First-principles data

AgCuHfSe3 [Cmcm] | DFT-r2SCAN | hole mass along the a-axis 0.22 m₀ | hole effective mass along the c axis 0.90 m₀ | b-axis hole effective mass 37 m₀
Rb6BrF5 [C2/m] | r2SCAN+rVV10 | hole effective mass along a direction 3° from [10−1] 3.2 m₀ | hole effective mass along a direction 3° from [101] 24 m₀ | b-axis hole effective mass 32 m₀
PbCrSn2Cl8 [P-1] | r2SCAN+U+rVV10 | b-axis hole effective mass 2.5 m₀ | mh at 5° to [100] 35 m₀
Ba4SmRu3O12 [Cm] | DFT-r2SCAN | b-axis hole effective mass 4.5 m₀